{"compound": "Ti2Pt2GeSi", "space_group": "R3m", "system": "-3% biaxial strain in the (0001) plane", "method": "MGGAC", "calculated lowest direct bandgap [eV]": 1.553}
{"compound": "β-BaZrP2O8", "method": "HSE06", "calculated lowest direct bandgap [eV]": 5.851}